{"formula": "Rb2MgCl2Br2", "sg": "I4/mmm", "xc": "DFT (r2SCAN)", "volume per atom [Å³ per atom]": 30.7}
{"formula": "Ca₄S₃ (calcium sulfide)", "sg": "R3̄m, No. 166", "xc": "DFT-PBEsol", "c33 [GPa]": 87.25, "c44 [GPa]": 22.15, "Poisson's ratio (Hill)": 0.257, "longitudinal acoustic velocity (polycrystalline average) [km/s]": 5.821, "v_t (polycrystal) [km/s]": 3.328, "elastic-constant Debye temperature T_D [K]": 375.8}
{"formula": "ScAl₃N₄ (scandium aluminum nitride)", "sg": "P3m1, No. 156", "case": "substitutional Si impurity at the Al site (site 4 of 6), 1 out of 18", "xc": "SevenNet-0 (machine-learned potential)", "substitutional energy [eV]": 0.18}
{"formula": "Ti₃IrCo₂ intermetallic", "sg": "P3̄m1, No. 164", "case": "substitutional Rh impurity at the Co site (site 2 of 3), 1 out of 12", "xc": "hybrid DFT (HSE06)", "remark": "doubtful: it includes the strain energy of another functional's geometry", "substitutional energy [eV]": -0.75}
{"formula": "NbBSe", "sg": "R3̄m, No. 166", "case": "2D form, N = 2 layers", "xc": "vdW-DF-C09", "average DOS within approximately ±0.2 eV of the Fermi level [states/eV per atom]": 0.242}
{"formula": "InGaAs₂ (indium gallium arsenide)", "sg": "Pmm2, No. 25", "xc": "DFT-PBEsol", "calculated E_LUMO − E_HOMO [eV]": 0.000}
{"formula": "Fe2As2SbP", "sg": "C2/m", "xc": "PET-OMat-S (machine-learned potential)", "E_form [eV per atom]": -0.22}
{"formula": "Ba₂Sr₂Ca₃ intermetallic", "sg": "R3̄m, No. 166", "xc": "vdW-DF-cx", "average DOS within approximately ±0.4 eV of the Fermi level [states/eV per atom]": 1.467}
{"formula": "G-phase Al₁₆Ni₇Ti₆", "case": "neutral Ti vacancy defect, vs. pure elements, 29 atoms/cell", "xc": "MACE-MPA-0 (machine-learned potential)", "E_form [eV]": 2.26}
{"formula": "InGa6P7", "sg": "Imm2", "case": "neutral P vacancy (site 3 of 4), 28-atom cell", "xc": "DFT (r2SCAN)", "calculated maximum gap around the Fermi energy [eV]": 0.224, "calculated E_LUMO − E_HOMO [eV]": 0.000}
{"formula": "Ca₅SrSeTe₅", "sg": "Cm, No. 8", "xc": "hybrid DFT (HSE06)", "mixing energy relative to Sr₆SeTe₅ and Ca₆SeTe₅ in the C2/m structure [meV per atom]": 4.832}
{"formula": "V2WFe", "sg": "Fm-3m", "case": "(110) surface, 8.3 Å film", "xc": "DFT (r2SCAN)", "mean NN distance [Å]": 2.463, "slab thickness between the outermost nuclei [Å]": 6.306, "separation of the closest pair of atoms [Å]": 2.373}
{"formula": "CoGa₂Al₆ intermetallic", "sg": "Immm, No. 71", "case": "(010) surface, film thickness 11.9 Å", "xc": "DFT-PBEsol", "average DOS within approximately ±0.2 eV of the Fermi level [states/eV per atom]": 0.423}
{"formula": "Ca₆Sr₂Si₃Ge", "sg": "Pm, No. 6", "xc": "PET-OMat-S+D3(BJ) (machine-learned potential)", "v_t (polycrystal) [km/s]": 2.863, "elastic-constant Debye temperature T_D [K]": 311.7}
{"formula": "Y₈IrZn₂ intermetallic", "sg": "C2/m, No. 12", "case": "(110) surface, film thickness 9.6 Å", "xc": "hybrid DFT (HSE06)", "workfunction [eV]": 3.08}
{"formula": "La₈Sb₅S₃", "sg": "R3̄m, No. 166", "xc": "MACE-MPA-0 (machine-learned potential)", "c44 [GPa]": 47.08, "maximum zone-centre phonon frequency ω_max of the modelled cell [cm⁻¹]": 183.8, "Poisson's ratio (Hill)": 0.267, "longitudinal acoustic velocity (polycrystalline average) [km/s]": 4.068, "v_t (polycrystal) [km/s]": 2.293, "elastic-constant Debye temperature T_D [K]": 240.8}
{"formula": "Al₃InN₄ (aluminum indium nitride)", "sg": "Amm2, No. 38", "xc": "DFT (LDA)", "remark": "doubtful: it includes the strain energy of another functional's geometry", "mixing energy relative to AlN and InN in the P42/mnm structure [meV per atom]": 65.46}
{"formula": "Pd5AuAl6", "sg": "P2/m", "case": "(001) surface, 13.0 Å film", "xc": "DFT (r2SCAN)", "specific surface energy [J m-2]": 1.28}
{"formula": "Zr4CuGa", "sg": "P4/mcc", "case": "(101) surface, 8.1 Å film", "xc": "EV93", "average DOS within approximately ±0.2 eV of the Fermi level [states/eV per atom]": 1.091}
{"formula": "Ga₂Al₅N₇ (gallium aluminum nitride)", "sg": "R3m, No. 160", "xc": "WC", "calculated maximum gap around the Fermi energy [eV]": 2.868, "calculated E_LUMO − E_HOMO [eV]": 2.868}
{"formula": "ZrSc₃Ge₂C₂", "sg": "P3m1, No. 156", "case": "substitutional Hf impurity at the Sc site (site 1 of 3), 1 out of 12", "xc": "hybrid DFT (HSE06)", "substitutional energy [eV]": -0.43}
{"formula": "AcSCl", "sg": "F4̄3m, No. 216", "case": "substitutional Br impurity at the Cl site, 1 out of 16", "xc": "r2SCANh", "calculated maximum gap around the Fermi energy [eV]": 4.625, "calculated E_LUMO − E_HOMO [eV]": 4.625}
{"formula": "CaInBr3", "case": "(010) film, about 14 Å thick, with Li for the outermost In", "xc": "DFT-PBEsol", "electron affinity [eV]": 2.85}
{"formula": "Y₄ScAu₅ intermetallic", "sg": "P4/mmm, No. 123", "case": "(110) surface, film thickness 4.9 Å", "xc": "hybrid DFT (HSE06)", "remark": "doubtful: it includes the strain energy of another functional's geometry", "specific surface energy [J m-2]": 1.07}
{"formula": "CaMgV4O10", "sg": "Amm2", "xc": "CHGNet 0.3.0 (machine-learned potential)", "remark": "doubtful: the cell and its end members may not have kept one structure", "mixing energy relative to MgV₂O₅ and CaV₂O₅ in the Cmcm structure [meV per atom]": 7.608}
{"formula": "Zr3Pt2AuAl3", "sg": "P-62m", "xc": "PET-MAD-S 1.6 (machine-learned potential)", "remark": "doubtful: it relaxed to a cell whose proportions differ from the given one's by over 8%", "E_form [eV per atom]": -0.97}
{"formula": "YBa₃Sb₂O₉", "sg": "P3̄m1, No. 164", "case": "neutral Y on the Ba site (site 1 of 2), calculated in a cell of 30 atoms", "xc": "DFT-PBEsol", "remark": "doubtful: the cell's symmetry or starting geometry may have kept it from a lower structure", "average DOS within approximately ±0.4 eV of the Fermi level [states/eV per atom]": 0.074}
{"formula": "Ag2GaAlO4", "sg": "I-4", "xc": "DFT (LDA)", "remark": "doubtful: the gap is so narrow that the bands may be inverted", "m_h* (harmonic average over directions) [m_e]": 2.494}
{"formula": "orthorhombic MgSiN₂", "case": "substitutional Mn impurity at the Mg site, 1 out of 8", "xc": "DFT-PBEsol", "substitutional energy [eV]": 2.24}
{"formula": "CsCl-type AlRu", "case": "substitutional vanadium impurity at the Ru site, 1 out of 16", "xc": "DFT-PBEsol", "substitutional energy [eV]": 0.63}
{"formula": "PdAu₂Cu₂Zn₂ intermetallic", "sg": "C2/m, No. 12", "case": "(001) surface, film thickness 18.8 Å", "xc": "DFT (r2SCAN)", "specific surface energy [J m-2]": 1.35}
{"formula": "CaPb2Br6", "sg": "C2/m", "case": "sheet, 2 layers", "xc": "r2SCAN+rVV10", "remark": "doubtful", "m_h* (harmonic average over directions) [m_e]": 2.309}